Simulation summary

r2SCAN+rVV10 gives the short-circuited TiN(111)/wz-Al0.67Sc0.33N(0001)/TiN(111) heterostructure with each electrode terminated by its Ti plane (8 cation planes thick, ordered alloy with zigzag chains of the rarer cation, rock-salt TiN strained to fit the film, single domain, with 1/3 O added for each outermost cation at its top interface, polarized away from the top interface) (remark: not checked against measurements) a bulk ⟨Δz⟩ (mean out-of-plane polar cation–anion offset) of 0.50 angstrom.